Simulation summary

crystal; symmetry; case; method; result
cubic CaF2; -; at 20 GPa; RPBE; hole mass (harmonic mean over directions) 1.830 m_e
ScInYN3 (scandium indium yttrium nitride); P3m1; -; PBEsol; formation energy -1.25 eV/atom